Computed values

GaIr2O6 (P42/mnm), (100) surface
functional: r²SCAN
electron work function: 6.61 eV

Mg25 Se27 Sn1 (Imm2)
functional: r2SCAN+rVV10
volume per atom: 20.8 Å³/atom

Cs2 Pd1 S12 Si5 (I4/mcm), (100) slab
functional: r²SCAN
specific surface energy: 0.07 J/m2

La2Si3O9 (P63/m)
functional: r2SCAN+U, at the excited state's structure
Ce³⁺ 5d level depth below the CBM: 0.83 eV